Simulation summary

- MoS2, neutral Mo vacancy in a sheet, under +1.2% of biaxial strain in its plane, 36-atom cell: HSE (remark: doubtful) calculated widest gap near the Fermi level 0.666 eV, calculated gap between filled and empty levels 0.666 eV
- Cd2HgSe3 (P3m1): HSE calculated widest gap near the Fermi level 0.838 eV, calculated gap between filled and empty levels 0.838 eV
- Al4PAs3 (#25): GGA-PBEsol calculated widest gap near the Fermi level 1.190 eV, calculated gap between filled and empty levels 1.190 eV
- GeSi2N4 (I-42d): rSCAN calculated widest gap near the Fermi level 3.660 eV, calculated gap between filled and empty levels 3.660 eV
- InGa3Al2N6 (#8), neutral vacancy on the N sublattice (V(N)) (next to 2 Al and 2 Ga), cell size N_atoms = 36: GGA-PBEsol calculated widest gap near the Fermi level 1.827 eV, calculated gap between filled and empty levels 0.000 eV
- ZrTiS3Se (P3m1), P substituting for Se, 1 in 4: HSE (remark: doubtful) calculated widest gap near the Fermi level 0.395 eV, net spin moment of the cell 0.000 μB, largest spin moment on one atom 0.000 μB
- GeSi4C5 (#156), substitutional Bi on the Si site (Bi(Si)) (site 2 of 4), 1 in every 16 substituted: optB88-vdW calculated widest gap near the Fermi level 1.538 eV, calculated gap between filled and empty levels 0.000 eV
- InGa2AlP4 (#115), neutral Al antisite on the In site (Al(In)), cell size N_atoms = 32: GGA-PBEsol calculated widest gap near the Fermi level 1.379 eV, calculated gap between filled and empty levels 1.379 eV
- zinc-blende CdTe (F-43m), neutral Te vacancy, 32-atom cell: GGA-PBE calculated widest gap near the Fermi level 1.024 eV, calculated gap between filled and empty levels 1.024 eV [measured: undoped CdTe (F-43m): band gap = 1.45 eV (298 K)]
- wurtzite AlN (#186): GGA-PBEsol calculated widest gap near the Fermi level 3.959 eV, calculated gap between filled and empty levels 3.959 eV [measured: band gap = 6.2 eV (2H, 300 K)]
- SnPtS3Se (#6), substitutional Ga on the Sn site (Ga(Sn)), 1 in every 4 substituted: PBE+D3(BJ) calculated widest gap near the Fermi level 0.287 eV, calculated gap between filled and empty levels 0.000 eV
- TiSiC2 (#156): vdW-DF-C09 calculated widest gap near the Fermi level 0.928 eV, calculated gap between filled and empty levels 0.928 eV
- In3P2As (#156), neutral P antisite on the As site (P(As)), cell size N_atoms = 24: revPBE+D3 calculated widest gap near the Fermi level 0.392 eV, calculated gap between filled and empty levels 0.392 eV
- Ti5SiN8 (#82), substitutional Sb on the Ti site (Sb(Ti)) (site 1 of 2), 1 in every 10 substituted: GGA-PBE calculated widest gap near the Fermi level 1.146 eV, calculated gap between filled and empty levels 0.000 eV
- GeSi7 (#25), substitutional Sb on the Ge site (Sb(Ge)), 1 in every 4 substituted: GGA-PBEsol calculated widest gap near the Fermi level 0.270 eV, calculated gap between filled and empty levels 0.000 eV
- Mg3GaAlO6 (#160), neutral vacancy on the Ga sublattice (V(Ga)), cell size N_atoms = 44: HSE03 calculated widest gap near the Fermi level 2.987 eV, calculated gap between filled and empty levels 0.000 eV, net spin moment of the cell 3 μB, largest spin moment on one atom 0.672 μB